Calculated properties

crystal & space group & case & theory & remark & defect formation enthalpy ΔH_f [eV] \\
\hline
Si4C3Ge & Pmc2_1 & neutral germanium-site vacancy, 32-atom supercell, elemental reference states & LDA & doubtful: it includes the strain energy of another functional's geometry & 3.18 \\
NpSbTe & P4/nmm & neutral neptunium-site vacancy, 24-atom supercell, elemental reference states & LDA & doubtful: it includes the strain energy of another functional's geometry & 1.33 \\
Mn2Fe4PdNi5 & P2/m & neutral nickel-site vacancy (next to 6 Fe, 2 Mn, 3 Ni and 1 Pd), 24-atom supercell, elemental reference states & r2SCAN & doubtful: it relaxed to a cell whose proportions differ from the given one's by over 8% & 1.82 \\
Ag5CuAl4 & Pm & neutral Ag-on-Al antisite (site 4 of 4), 40-atom cell, from the pure elements & r2SCAN & - & 0.22 \\
Ca4ZnSn2 & R-3m & neutral interstitial hydrogen, 28-atom supercell, elemental reference states & PBEsol & - & 0.22 \\
Mg3VO4 & Pm-3m & neutral O vacancy (next to 6 Mg), 32-atom cell, from the pure elements & HSE06 & doubtful: it includes the strain energy of another functional's geometry & 7.00 \\
Fe2Pt2PdNi3 & P4mm & neutral iron-site vacancy (next to 4 Ni, 4 Pd and 4 Pt), 32-atom supercell, elemental reference states & PBEsol & - & 1.35 \\
Y2PtAl & P4/mmm & neutral aluminum-site vacancy, 32-atom supercell, elemental reference states & PBEsol & - & 1.19 \\
Y2RuPt3Ga4 & P-4m2 & neutral gallium-site vacancy (site 1 of 3), 30-atom supercell, elemental reference states & PBEsol & - & 1.68 \\
Ba4Sn2Bi5 & P-1 & neutral interstitial oxygen, 33-atom supercell, elemental reference states & BLYP & doubtful: it includes the strain energy of another functional's geometry & -3.07 \\
Cd4S3Se & Pm & neutral S vacancy (site 3 of 3), 32-atom cell, from the pure elements & r²SCAN+rVV10 & - & 3.15 \\
Nb4InSiC2 & P-6m2 & neutral interstitial niobium, 32-atom supercell, elemental reference states & SG4 & doubtful: it includes the strain energy of another functional's geometry & 1.27 \\
YSc5N6 & P4/mmm & neutral scandium-site vacancy (site 2 of 3), 48-atom supercell, elemental reference states & AM05 & doubtful: it includes the strain energy of another functional's geometry & 9.38 \\
TiTaCo4Pt2 & Pmm2 & neutral titanium antisite on the tantalum site, 32-atom supercell, elemental reference states & r²SCAN+rVV10 & doubtful & -0.80 \\
Zr2Se3Te & - & neutral Te vacancy in a sheet, 36-atom cell, from the pure elements & PET-OMat-S (machine-learned potential) & - & 1.46 \\
Ba3In2WO9 & P-3m1 & neutral barium-site vacancy (site 1 of 2), 45-atom supercell, elemental reference states & r²SCAN+rVV10 & - & 9.45 \\
CrPt2 & Fmmm & neutral chromium antisite on the platinum site, supercell size: 36 atoms, chemical potential limit: Cr-rich & MACE-MPA-0 (machine-learned potential) & - & 0.07 \\
TiAu9 & C2/m & neutral gold-site vacancy (site 1 of 5), supercell size: 30 atoms, chemical potential limit: Au-rich & MACE-MPA-0 (machine-learned potential) & - & 0.42 \\
IrCo6Pt & P-6m2 & neutral Co vacancy (site 1 of 2), 24-atom cell, from the pure elements & HSE06 & doubtful: it includes the strain energy of another functional's geometry & 0.76 \\
Na3LuCl6 & R3 & neutral Na vacancy (site 2 of 3), 30-atom cell, from the pure elements & r²SCAN+D4 & - & 5.56 \\
Sc6InGa5 & Immm & neutral scandium antisite on the gallium site (site 2 of 3), 24-atom supercell, elemental reference states & AM05 & doubtful: it includes the strain energy of another functional's geometry & 0.77 \\
K2P3 & Fmmm & neutral interstitial phosphorus, supercell size: 30 atoms, chemical potential limit: P-rich & PET-OMat-S (machine-learned potential) & - & 0.77 \\
CaY2SnN & P4/mmm & neutral Sn interstitial, 30-atom cell, from the pure elements & TM & doubtful: it includes the strain energy of another functional's geometry & 1.79 \\
V2Pd9Bi & P4/mmm & neutral palladium-site vacancy (site 4 of 4), 24-atom supercell, elemental reference states & AM05 & doubtful: it includes the strain energy of another functional's geometry & 1.61 \\